First-principles data

Within MS2, Al6CuPt (space group P4/mmm) is found to have an average DOS within approximately ±0.2 eV of the Fermi level of 0.384 states/eV per atom.

WC-type TeZr ((10-10) biaxial strain, ε = +2.4%) was studied in LDA, where its minimum optical phonon frequency ω_min at the Γ point (imaginary modes negative) equals 192.8 cm-1.